Compound & Case & Functional & Remark & Initial-state O 1s binding-energy shift (relative to its element's mean in the defect-free film) [eV] & Initial-state O 1s binding-energy shift (relative to the same atom without the defect) [eV] \\
\hline
amorphous In-Ga-Zn oxide (In:Ga:Zn = 2:1:3) & O atom (bonded to 1 In and 2 Zn; to 2 In and 2 Zn without the defect; 2.28 Å from the defect) at an O vacancy holding two H (charge +2; as one H on metal and a hydroxyl; the missing O was bonded to 1 Ga and 3 Zn; nearest metals Zn at 1.9 Å, Zn at 2.0 Å, Zn at 2.3 Å, Ga at 3.1 Å and Zn at 3.4 Å) & r²SCAN & not checked against measurements; a learned potential made the glass; without the cell's charged background, about 0.2 eV higher per unit of positive charge; with the core hole its sign may differ & -0.32 & 0.02 \\
amorphous Ga-Zn-O with Ga:Zn = 5:1 & O atom (bonded to 2 Ga and 2 Zn; 3.52 Å from the defect) at interstitial H (charge -1; as a hydroxyl; nearest metals Ga at 2.3 Å, Ga at 2.4 Å, Ga at 2.6 Å, Zn at 2.7 Å and Ga at 3.1 Å) & r²SCAN & not checked against measurements; a learned potential made the glass; metals trap two of the electrons; without the cell's charged background, about 0.2 eV higher per unit of positive charge; with the core hole its sign may differ & 0.36 & -0.09 \\
amorphous In-Ga oxide (In:Ga = 1:1) & O atom (bonded to 1 In and 2 Ga; 2.96 Å from the defect) at an O vacancy holding one H (charge +1; as H on metal; the missing O was bonded to 1 In and 2 Ga; nearest metals Ga at 1.9 Å, In at 2.2 Å, Ga at 2.4 Å, Ga at 2.9 Å and Ga at 3.5 Å) & r²SCAN & not checked against measurements; a learned potential made the glass; without the cell's charged background, about 0.2 eV higher per unit of positive charge; with the core hole its sign may differ & 0.34 & 0.11 \\
amorphous In-Ga-O with In:Ga = 1:5 & O atom (bonded to 3 Ga; 2.98 Å from the defect) at an O vacancy (charge 0; the missing O was bonded to 3 Ga; nearest metals Ga at 1.5 Å, Ga at 1.6 Å, Ga at 2.3 Å, In at 3.5 Å and Ga at 3.7 Å) & r²SCAN & not checked against measurements; a learned potential made the glass; with the core hole its sign may differ & 0.72 & -0.09 \\
amorphous indium gallium zinc oxide with an atomic ratio of In:Ga:Zn = 1:4:1 & O atom (bonded to 1 In, 1 Ga and 2 Zn; 2.96 Å from the defect) at an O vacancy holding two H (charge 0; as two H on metals; the missing O was bonded to 3 Ga; nearest metals Ga at 2.1 Å, Ga at 2.3 Å, Ga at 2.9 Å, Zn at 3.0 Å and Ga at 3.2 Å) & r²SCAN & not checked against measurements; a learned potential made the glass; includes a lasting rearrangement of the glass; with the core hole its sign may differ & 0.01 & -0.12 \\
Ga$_2$O$_3$ with an amorphous structure & O atom (bonded to 4 Ga; 3.99 Å from the defect) at interstitial H (charge +1; as a hydroxyl; nearest metals Ga at 2.3 Å, Ga at 2.4 Å, Ga at 2.7 Å, Ga at 2.7 Å and Ga at 3.0 Å) & r²SCAN & not checked against measurements; a learned potential made the glass; without the cell's charged background, about 0.2 eV higher per unit of positive charge; with the core hole its sign may differ & 0.89 & 0.17 \\
amorphous indium gallium zinc oxide with an atomic ratio of In:Ga:Zn = 1:2:1 & O atom (bonded to 1 Ga and 2 Zn; to 1 In, 1 Ga and 1 Zn without the defect; 3.05 Å from the defect) at an O vacancy (charge +2; the missing O was bonded to 1 In, 1 Ga and 1 Zn; nearest metals Ga at 1.9 Å, Zn at 2.1 Å, In at 3.0 Å, In at 3.1 Å and In at 3.4 Å) & r²SCAN & not checked against measurements; a learned potential made the glass; the structure isn't a minimum in HSE06; includes a lasting rearrangement of the glass; without the cell's charged background, about 0.2 eV higher per unit of positive charge; with the core hole its sign may differ & -0.27 & 0.05 \\
In$_2$O$_3$ with an amorphous structure & O atom (bonded to 4 In; 3.02 Å from the defect) at interstitial H (charge +1; as a hydroxyl; nearest metals In at 2.4 Å, In at 2.6 Å, In at 2.7 Å, In at 2.9 Å and In at 3.0 Å) & r²SCAN & not checked against measurements; a learned potential made the glass; without the cell's charged background, about 0.2 eV higher per unit of positive charge; with the core hole its sign may differ & 0.00 & 0.02 \\
amorphous In-Ga-Zn oxide (In:Ga:Zn = 10:1:1) & O atom (bonded to 3 In and 1 Zn; 3.51 Å from the defect) at interstitial H (charge -1; as a hydroxyl; nearest metals Ga at 2.7 Å, Zn at 2.7 Å, In at 2.8 Å, In at 3.0 Å and In at 3.2 Å) & r²SCAN & not checked against measurements; a learned potential made the glass; it may ionize in a larger cell; metals trap two of the electrons, and in HSE06 such forms are almost never as stable as charge +1; includes a lasting rearrangement of the glass; without the cell's charged background, about 0.2 eV higher per unit of positive charge; with the core hole its sign may differ & 0.46 & -0.32 \\
amorphous In-Zn-O with In:Zn = 1:2 & O atom (bonded to 4 Zn; 2.85 Å from the defect) at two interstitial H from a split H2 (charge 0; as one H on metal and a hydroxyl; the metals nearest to either H are Zn at 1.6 Å, Zn at 2.4 Å, Zn at 2.4 Å, Zn at 2.5 Å and In at 2.6 Å) & r²SCAN & not checked against measurements; a learned potential made the glass; with the core hole its sign may differ & -0.10 & -0.03 \\
amorphous indium gallium zinc oxide with an atomic ratio of In:Ga:Zn = 3:1:2 & O atom (bonded to 1 In, 1 Ga and 1 Zn; 2.89 Å from the defect) at an O vacancy holding two H (charge +2; as one H on metal and a hydroxyl; the missing O was bonded to 1 In and 2 Zn; nearest metals Zn at 1.9 Å, Zn at 2.0 Å, In at 2.1 Å, In at 3.3 Å and Ga at 3.4 Å) & r²SCAN & not checked against measurements; a learned potential made the glass; without the cell's charged background, about 0.2 eV higher per unit of positive charge; with the core hole its sign may differ & 0.14 & 0.20 \\
amorphous In-Ga-Zn oxide (In:Ga:Zn = 1:3:6) & O atom (bonded to 4 Zn; 2.19 Å from the defect) at an O vacancy with one H 3.6 Å away (charge -1; as H on metal; the missing O was bonded to 4 Zn; the metals nearest to the vacant site are Zn at 1.6 Å, In at 1.6 Å, Zn at 1.9 Å, Zn at 3.3 Å and Zn at 3.5 Å) & r²SCAN & not checked against measurements; a learned potential made the glass; metals trap two of the electrons, and in HSE06 such forms are almost never as stable as charge +1; without the cell's charged background, about 0.2 eV higher per unit of positive charge; with the core hole its sign may differ & -0.16 & -0.32 \\
amorphous In-Zn oxide (In:Zn = 1:5) & O atom (bonded to 2 In and 2 Zn; 2.93 Å from the defect) at an O vacancy holding one H (charge +1; as H on metal; the missing O was bonded to 4 Zn; nearest metals Zn at 1.9 Å, Zn at 2.0 Å, Zn at 2.0 Å, Zn at 2.6 Å and In at 3.0 Å) & r²SCAN & not checked against measurements; a learned potential made the glass; without the cell's charged background, about 0.2 eV higher per unit of positive charge; with the core hole its sign may differ & 0.13 & 0.17 \\
amorphous Ga-Zn-O with Ga:Zn = 2:1 & O atom (bonded to 2 Ga and 1 Zn; to 2 Ga and 2 Zn without the defect; 2.94 Å from the defect) at an O vacancy (charge +2; the missing O was bonded to 3 Ga; nearest metals Ga at 2.5 Å, Ga at 3.3 Å, Zn at 3.3 Å, Zn at 3.4 Å and Ga at 3.5 Å) & r²SCAN & not checked against measurements; a learned potential made the glass; includes a lasting rearrangement of the glass; without the cell's charged background, about 0.2 eV higher per unit of positive charge; with the core hole its sign may differ & -0.31 & -0.24 \\
amorphous In-Ga-Zn oxide (In:Ga:Zn = 3:2:1) & O atom (bonded to 3 In; 3.23 Å from the defect) at interstitial H (charge -1; as H on metal; nearest metals Ga at 1.7 Å, Ga at 1.9 Å, Ga at 2.8 Å, Ga at 2.9 Å and In at 3.3 Å) & r²SCAN & not checked against measurements; a learned potential made the glass; usually not the lowest form at this charge; without the cell's charged background, about 0.2 eV higher per unit of positive charge; with the core hole its sign may differ & -0.16 & -0.04 \\
amorphous indium gallium zinc oxide with an atomic ratio of In:Ga:Zn = 1:1:4 & O atom (bonded to 1 In and 3 Zn; 3.35 Å from the defect) at an O vacancy (charge 0; the missing O was bonded to 4 Zn; nearest metals Zn at 1.6 Å, Zn at 1.7 Å, Zn at 1.8 Å, Zn at 1.8 Å and Ga at 3.5 Å) & r²SCAN & not checked against measurements; a learned potential made the glass; with the core hole its sign may differ & -0.10 & -0.02 \\